Relaxed structures from a DFT study of interstitial V at the Lomer edge dislocation in Si (Fd-3m)

They can include metastable forms and reference structures, such as a clean host or a free molecule. Learned potentials proposed many of the starting structures, and made any amorphous part.

The defect in the dipole's cell (Si560V, net moment 3 μB), relaxed in r2SCAN:
561
Lattice="19.118 -19.3038 -1.9265 19.1181 19.3038 1.9234 0 0 15.3992" pbc="T T T"
Si 19.252 -17.195 0.028
Si 17.404 -15.838 0.002
Si 21.25 -15.826 0.012
Si 15.892 -11.68 -0.001
Si 19.626 -11.736 0
Si 23.47 -11.722 0
Si 12.127 -11.56 -0.001
Si 25.446 -10.362 -0.001
Si 10.194 -10.294 -0.001
Si 14.048 -10.293 -0.001
Si 17.779 -10.317 -0.001
Si 21.547 -10.341 -0.001
Si 8.268 -6.471 0
Si 12.109 -6.471 -0.001
Si 15.818 -6.308 -0.001
Si 19.519 -6.193 -0.001
Si 23.378 -6.166 -0.002
Si 31.199 -6.054 -0.001
Si 27.319 -6.041 -0.002
Si 10.189 -5.236 0
Si 6.486 -5.02 0
Si 13.891 -5.021 -0.001
Si 17.568 -4.813 -0.001
Si 21.38 -4.803 -0.001
Si 33.254 -4.819 -0.001
Si 25.263 -4.737 -0.002
Si 29.259 -4.571 -0.002
V 33.921 -2.042 -0.009
Si 9.004 -1.241 0
Si 11.384 -1.243 0
Si 5.422 -0.757 0.001
Si 14.972 -0.761 -0.001
Si 1.566 -0.699 0
Si 18.841 -0.706 -0.001
Si 22.711 -0.664 -0.001
Si 31.861 -0.58 -0.003
Si 26.646 -0.546 -0.002
Si 36.118 -0.536 -0.002
Si 18.872 -18.562 1.933
Si 17.583 -14.481 1.926
Si 21.412 -14.469 1.935
Si 19.533 -13.1 1.926
Si 23.406 -13.117 1.929
Si 15.827 -12.991 1.925
Si 10.192 -9.013 1.924
Si 14.045 -9.009 1.924
Si 17.777 -8.982 1.924
Si 21.543 -8.952 1.924
Si 25.44 -8.93 1.925
Si 29.296 -8.933 1.928
Si 8.26 -7.747 1.925
Si 12.122 -7.746 1.924
Si 15.887 -7.621 1.924
Si 19.619 -7.559 1.924
Si 23.459 -7.566 1.924
Si 27.362 -7.483 1.926
Si 10.192 -3.991 1.925
Si 6.584 -3.719 1.925
Si 13.801 -3.72 1.925
Si 17.379 -3.457 1.924
Si 21.198 -3.434 1.924
Si 33.307 -3.436 1.949
Si 25.13 -3.342 1.924
Si 29.24 -3.122 1.929
Si 8.505 -2.474 1.924
Si 11.88 -2.476 1.925
Si 4.993 -2.091 1.925
Si 15.395 -2.095 1.924
Si 19.186 -2.049 1.924
Si 23.035 -2.018 1.924
Si 27.015 -1.896 1.926
Si 31.469 -1.934 1.937
Si 35.685 -1.891 1.882
Si 7.944 1.901 1.926
Si 12.447 1.899 1.925
Si 3.949 2.033 1.928
Si 16.447 2.026 1.924
Si 20.304 2.059 1.924
Si 24.101 2.102 1.924
Si 34.548 2.073 1.918
Si 27.627 2.476 1.922
Si 31.015 2.476 1.935
Si 10.194 3.115 1.925
Si 14.341 3.346 1.925
Si 6.051 3.351 1.926
Si 18.287 3.442 1.924
Si 22.114 3.465 1.924
Si 25.703 3.722 1.923
Si 32.948 3.704 1.916
Si 29.32 3.988 1.922
Si 8.253 7.486 1.925
Si 12.126 7.486 1.925
Si 16.033 7.575 1.925
Si 19.876 7.568 1.924
Si 23.61 7.626 1.923
Si 27.38 7.746 1.923
Si 10.187 8.928 1.925
Si 14.05 8.938 1.925
Si 17.951 8.961 1.925
Si 21.721 8.989 1.924
Si 25.455 9.011 1.923
Si 23.673 12.999 1.924
Si 16.096 13.144 1.924
Si 19.962 13.12 1.924
Si 18.096 14.513 1.924
Si 21.922 14.496 1.924
Si 17.392 -15.838 3.849
Si 15.89 -11.679 3.85
Si 12.127 -11.562 3.846
Si 10.195 -10.295 3.848
Si 14.046 -10.293 3.849
Si 17.779 -10.316 3.85
Si 21.547 -10.34 3.85
Si 12.11 -6.471 3.849
Si 15.82 -6.308 3.849
Si 19.521 -6.192 3.849
Si 23.385 -6.164 3.849
Si 10.19 -5.236 3.85
Si 6.488 -5.021 3.85
Si 13.893 -5.021 3.85
Si 17.57 -4.813 3.849
Si 21.384 -4.803 3.849
Si 25.274 -4.737 3.849
Si 9.001 -1.242 3.85
Si 11.383 -1.242 3.85
Si 14.971 -0.761 3.849
Si 18.841 -0.706 3.849
Si 22.712 -0.663 3.849
Si 31.962 -0.56 3.84
Si 35.934 -0.621 3.846
Si 26.649 -0.541 3.85
Si 12.838 0.548 3.85
Si 16.779 0.672 3.849
Si 20.65 0.715 3.849
Si 34.093 0.763 3.847
Si 28.12 1.239 3.846
Si 30.504 1.232 3.849
Si 14.216 4.744 3.85
Si 18.109 4.812 3.849
Si 21.925 4.821 3.849
Si 25.608 5.024 3.848
Si 33.025 5.014 3.842
Si 29.315 5.236 3.847
Si 16.106 6.172 3.849
Si 19.973 6.2 3.849
Si 23.68 6.312 3.848
Si 27.393 6.471 3.847
Si 31.239 6.464 3.843
Si 21.719 10.326 3.848
Si 25.454 10.295 3.848
Si 14.047 10.374 3.848
Si 17.951 10.353 3.849
Si 16.029 11.738 3.847
Si 19.873 11.75 3.848
Si 23.61 11.684 3.848
Si 18.304 15.887 3.843
Si 22.124 15.854 3.848
Si 20.318 17.262 3.85
Si 19.215 -17.228 3.856
Si 21.227 -15.848 3.853
Si 19.625 -11.734 3.85
Si 23.472 -11.719 3.852
Si 25.448 -10.361 3.851
Si 8.27 -6.472 3.85
Si 27.334 -6.037 3.853
Si 31.253 -6.042 3.853
Si 33.326 -4.767 3.886
Si 29.29 -4.577 3.853
Si 5.413 -0.759 3.851
Si 1.545 -0.699 3.851
Si 7.547 0.55 3.85
Si 3.608 0.677 3.85
Si 24.52 0.77 3.851
Si 10.193 4.576 3.85
Si 6.172 4.748 3.851
Si 8.232 6.04 3.851
Si 12.153 6.039 3.85
Si 12.108 11.813 3.855
Si 18.857 -18.579 5.774
Si 17.579 -14.482 5.774
Si 21.403 -14.479 5.773
Si 19.53 -13.102 5.773
Si 23.4 -13.123 5.773
Si 15.824 -12.991 5.774
Si 10.194 -9.016 5.774
Si 14.045 -9.009 5.774
Si 17.777 -8.981 5.774
Si 21.545 -8.95 5.774
Si 25.444 -8.927 5.775
Si 29.303 -8.927 5.776
Si 8.262 -7.749 5.775
Si 12.122 -7.746 5.774
Si 15.888 -7.621 5.774
Si 19.62 -7.558 5.774
Si 23.462 -7.565 5.774
Si 27.367 -7.481 5.776
Si 10.191 -3.99 5.774
Si 6.581 -3.719 5.774
Si 13.801 -3.72 5.774
Si 17.382 -3.456 5.774
Si 21.207 -3.432 5.774
Si 25.153 -3.338 5.773
Si 33.468 -3.325 5.779
Si 29.303 -3.109 5.773
Si 8.502 -2.475 5.774
Si 11.879 -2.476 5.775
Si 4.986 -2.094 5.775
Si 15.396 -2.095 5.774
Si 19.191 -2.049 5.774
Si 23.047 -2.016 5.774
Si 35.579 -2.002 5.761
Si 27.048 -1.892 5.773
Si 31.562 -1.894 5.773
Si 7.94 1.9 5.775
Si 12.446 1.898 5.774
Si 3.941 2.029 5.776
Si 16.446 2.025 5.774
Si 20.303 2.059 5.774
Si 24.099 2.103 5.775
Si 34.523 2.099 5.77
Si 27.623 2.476 5.771
Si 31.004 2.473 5.771
Si 10.192 3.114 5.775
Si 6.045 3.348 5.775
Si 14.34 3.346 5.775
Si 18.287 3.442 5.774
Si 22.113 3.465 5.774
Si 25.701 3.722 5.772
Si 32.926 3.721 5.772
Si 29.314 3.988 5.771
Si 8.252 7.485 5.777
Si 12.127 7.487 5.775
Si 16.033 7.575 5.774
Si 19.876 7.568 5.774
Si 23.611 7.626 5.773
Si 27.38 7.745 5.773
Si 10.186 8.925 5.779
Si 14.052 8.939 5.774
Si 17.951 8.962 5.774
Si 21.721 8.989 5.773
Si 25.456 9.01 5.773
Si 23.677 12.997 5.773
Si 16.116 13.137 5.772
Si 19.97 13.12 5.771
Si 18.106 14.513 5.767
Si 21.926 14.495 5.772
Si 19.215 -17.228 7.691
Si 17.392 -15.839 7.698
Si 21.227 -15.848 7.694
Si 15.89 -11.679 7.699
Si 19.625 -11.735 7.697
Si 23.471 -11.72 7.695
Si 12.127 -11.562 7.702
Si 25.447 -10.362 7.696
Si 10.195 -10.295 7.701
Si 14.046 -10.293 7.699
Si 17.779 -10.316 7.698
Si 21.547 -10.341 7.697
Si 8.271 -6.472 7.699
Si 12.111 -6.471 7.699
Si 15.82 -6.308 7.699
Si 19.523 -6.191 7.698
Si 23.389 -6.163 7.698
Si 27.343 -6.031 7.698
Si 31.269 -6.031 7.698
Si 10.19 -5.236 7.699
Si 6.488 -5.021 7.699
Si 13.893 -5.021 7.699
Si 17.571 -4.813 7.698
Si 21.387 -4.803 7.698
Si 25.28 -4.736 7.698
Si 33.336 -4.735 7.698
Si 29.305 -4.569 7.698
Si 9 -1.242 7.699
Si 11.382 -1.242 7.7
Si 5.41 -0.761 7.7
Si 14.972 -0.762 7.699
Si 1.541 -0.702 7.7
Si 18.843 -0.706 7.699
Si 22.715 -0.663 7.698
Si 35.912 -0.657 7.697
Si 26.658 -0.541 7.698
Si 31.962 -0.543 7.697
Si 7.545 0.549 7.699
Si 12.838 0.548 7.699
Si 3.604 0.674 7.7
Si 16.779 0.672 7.699
Si 20.652 0.715 7.698
Si 24.524 0.769 7.699
Si 34.099 0.769 7.697
Si 28.12 1.244 7.697
Si 30.503 1.244 7.698
Si 10.192 4.575 7.699
Si 6.169 4.746 7.7
Si 14.216 4.744 7.699
Si 18.108 4.812 7.699
Si 21.924 4.822 7.699
Si 25.607 5.024 7.698
Si 33.016 5.023 7.697
Si 29.314 5.233 7.698
Si 8.229 6.037 7.7
Si 12.154 6.039 7.699
Si 16.107 6.172 7.699
Si 19.973 6.201 7.699
Si 23.679 6.313 7.698
Si 27.393 6.469 7.698
Si 31.232 6.47 7.697
Si 21.72 10.326 7.697
Si 25.455 10.295 7.698
Si 14.053 10.373 7.7
Si 17.954 10.353 7.699
Si 16.034 11.737 7.701
Si 23.611 11.684 7.698
Si 12.121 11.817 7.704
Si 19.875 11.75 7.697
Si 22.116 15.849 7.698
Si 18.291 15.876 7.697
Si 20.309 17.259 7.697
Si 18.873 -18.561 9.614
Si 17.582 -14.482 9.621
Si 21.411 -14.47 9.612
Si 19.533 -13.101 9.621
Si 23.406 -13.119 9.617
Si 15.827 -12.992 9.623
Si 10.192 -9.013 9.625
Si 14.046 -9.009 9.624
Si 17.777 -8.982 9.623
Si 21.545 -8.951 9.622
Si 25.442 -8.93 9.62
Si 29.302 -8.928 9.619
Si 8.26 -7.747 9.625
Si 12.122 -7.746 9.624
Si 15.888 -7.621 9.624
Si 19.62 -7.559 9.623
Si 23.462 -7.566 9.622
Si 27.366 -7.483 9.619
Si 10.19 -3.99 9.624
Si 6.581 -3.719 9.624
Si 13.801 -3.72 9.624
Si 17.382 -3.456 9.623
Si 21.207 -3.432 9.623
Si 25.153 -3.338 9.622
Si 33.468 -3.325 9.617
Si 29.303 -3.109 9.623
Si 8.502 -2.475 9.624
Si 11.879 -2.476 9.624
Si 4.986 -2.094 9.625
Si 15.396 -2.095 9.623
Si 19.191 -2.049 9.623
Si 23.047 -2.017 9.623
Si 35.579 -2.002 9.634
Si 27.048 -1.892 9.622
Si 31.562 -1.894 9.622
Si 7.94 1.9 9.624
Si 12.446 1.898 9.624
Si 3.941 2.029 9.624
Si 16.446 2.026 9.623
Si 20.303 2.059 9.623
Si 24.099 2.103 9.623
Si 34.522 2.099 9.624
Si 27.623 2.476 9.624
Si 31.004 2.473 9.625
Si 10.193 3.114 9.624
Si 6.045 3.347 9.623
Si 14.34 3.346 9.624
Si 18.287 3.442 9.624
Si 22.113 3.466 9.623
Si 25.701 3.722 9.624
Si 32.925 3.721 9.623
Si 29.314 3.988 9.625
Si 8.253 7.485 9.623
Si 12.128 7.486 9.624
Si 16.035 7.575 9.624
Si 19.877 7.568 9.624
Si 23.61 7.626 9.623
Si 27.38 7.745 9.623
Si 10.188 8.925 9.624
Si 14.054 8.938 9.624
Si 17.953 8.962 9.624
Si 21.721 8.99 9.623
Si 25.456 9.01 9.623
Si 23.678 12.997 9.623
Si 16.11 13.143 9.624
Si 19.973 13.116 9.624
Si 18.11 14.506 9.624
Si 21.927 14.493 9.624
Si 19.251 -17.196 11.521
Si 17.403 -15.838 11.545
Si 21.249 -15.827 11.536
Si 15.892 -11.68 11.549
Si 19.626 -11.736 11.547
Si 23.469 -11.723 11.545
Si 12.126 -11.56 11.55
Si 25.446 -10.363 11.546
Si 10.194 -10.294 11.55
Si 14.048 -10.293 11.549
Si 17.779 -10.317 11.548
Si 21.547 -10.341 11.547
Si 8.27 -6.471 11.55
Si 12.11 -6.471 11.549
Si 15.82 -6.308 11.548
Si 19.522 -6.192 11.547
Si 23.385 -6.165 11.546
Si 27.334 -6.038 11.543
Si 31.252 -6.043 11.541
Si 10.19 -5.236 11.549
Si 6.487 -5.02 11.55
Si 13.893 -5.021 11.549
Si 17.57 -4.813 11.548
Si 21.384 -4.803 11.547
Si 33.324 -4.768 11.508
Si 25.274 -4.738 11.546
Si 29.289 -4.578 11.542
Si 9.001 -1.242 11.549
Si 11.383 -1.242 11.549
Si 5.413 -0.759 11.549
Si 14.972 -0.761 11.548
Si 1.545 -0.699 11.549
Si 18.841 -0.706 11.548
Si 22.712 -0.663 11.547
Si 35.935 -0.62 11.548
Si 26.649 -0.541 11.546
Si 7.547 0.55 11.549
Si 12.838 0.548 11.549
Si 3.608 0.677 11.55
Si 16.779 0.672 11.548
Si 20.65 0.715 11.548
Si 24.52 0.77 11.546
Si 34.093 0.762 11.547
Si 28.12 1.239 11.549
Si 30.504 1.232 11.546
Si 10.193 4.576 11.548
Si 6.171 4.746 11.547
Si 14.216 4.744 11.549
Si 18.109 4.812 11.549
Si 21.925 4.821 11.549
Si 25.608 5.024 11.548
Si 29.314 5.236 11.549
Si 8.23 6.037 11.547
Si 12.154 6.039 11.549
Si 16.107 6.172 11.549
Si 19.973 6.201 11.549
Si 23.679 6.313 11.548
Si 27.393 6.471 11.549
Si 21.719 10.326 11.549
Si 25.454 10.295 11.548
Si 14.053 10.373 11.548
Si 17.953 10.352 11.549
Si 16.034 11.737 11.548
Si 23.611 11.684 11.548
Si 12.12 11.816 11.544
Si 22.116 15.849 11.549
Si 20.309 17.259 11.549
Si 31.961 -0.56 11.555
Si 33.025 5.013 11.553
Si 31.239 6.464 11.552
Si 19.875 11.751 11.551
Si 18.291 15.875 11.551
Si 33.299 -3.441 13.445
Si 18.967 -18.477 13.475
Si 17.584 -14.484 13.473
Si 21.408 -14.474 13.473
Si 19.533 -13.101 13.473
Si 23.404 -13.12 13.472
Si 15.828 -12.994 13.474
Si 10.192 -9.012 13.474
Si 14.045 -9.009 13.474
Si 17.777 -8.982 13.473
Si 21.543 -8.952 13.472
Si 25.44 -8.931 13.471
Si 29.296 -8.933 13.468
Si 8.26 -7.746 13.474
Si 12.122 -7.745 13.474
Si 15.888 -7.621 13.473
Si 19.619 -7.559 13.473
Si 23.459 -7.566 13.471
Si 27.362 -7.483 13.469
Si 10.192 -3.99 13.474
Si 6.584 -3.719 13.474
Si 13.801 -3.72 13.473
Si 17.379 -3.457 13.473
Si 21.198 -3.434 13.472
Si 25.129 -3.342 13.471
Si 29.238 -3.123 13.466
Si 8.505 -2.474 13.474
Si 11.88 -2.476 13.474
Si 4.993 -2.09 13.476
Si 15.395 -2.095 13.473
Si 19.186 -2.049 13.473
Si 23.035 -2.018 13.472
Si 27.014 -1.896 13.47
Si 31.465 -1.936 13.457
Si 35.69 -1.886 13.513
Si 7.944 1.901 13.473
Si 12.447 1.898 13.474
Si 3.948 2.033 13.472
Si 16.447 2.025 13.473
Si 20.304 2.059 13.473
Si 24.101 2.102 13.473
Si 34.548 2.073 13.476
Si 27.627 2.476 13.472
Si 31.015 2.476 13.46
Si 10.194 3.115 13.473
Si 14.341 3.346 13.474
Si 6.05 3.35 13.473
Si 18.287 3.442 13.474
Si 22.114 3.465 13.473
Si 25.703 3.722 13.473
Si 32.948 3.704 13.479
Si 29.32 3.988 13.473
Si 8.252 7.484 13.471
Si 12.126 7.487 13.473
Si 16.033 7.575 13.474
Si 19.876 7.568 13.474
Si 23.61 7.626 13.473
Si 27.38 7.746 13.473
Si 10.185 8.925 13.47
Si 14.052 8.939 13.474
Si 17.951 8.962 13.475
Si 21.721 8.989 13.474
Si 25.455 9.011 13.474
Si 23.677 12.998 13.473
Si 16.116 13.136 13.476
Si 19.969 13.12 13.477
Si 18.106 14.513 13.481
Si 21.926 14.495 13.476
Si 12.839 0.548 15.399
Si 7.553 0.552 15.399
Si 3.619 0.68 15.4
Si 16.779 0.672 15.398
Si 20.65 0.715 15.398
Si 34.123 0.731 15.397
Si 24.52 0.769 15.398
Si 28.114 1.238 15.397
Si 30.502 1.274 15.397
Si 10.193 4.576 15.399
Si 6.172 4.747 15.399
Si 14.216 4.744 15.399
Si 18.109 4.812 15.399
Si 21.925 4.821 15.398
Si 25.608 5.024 15.398
Si 33.022 5.017 15.397
Si 29.316 5.235 15.397
Si 8.231 6.04 15.398
Si 12.153 6.039 15.399
Si 16.106 6.172 15.399
Si 19.973 6.2 15.399
Si 23.679 6.313 15.398
Si 27.393 6.47 15.398
Si 31.238 6.467 15.397
Si 21.718 10.326 15.399
Si 25.453 10.296 15.398
Si 14.046 10.374 15.4
Si 17.95 10.353 15.4
Si 16.029 11.737 15.401
Si 19.873 11.75 15.4
Si 23.61 11.685 15.398
Si 12.108 11.813 15.394
Si 18.304 15.888 15.405
Si 22.125 15.854 15.399
Si 20.319 17.262 15.397
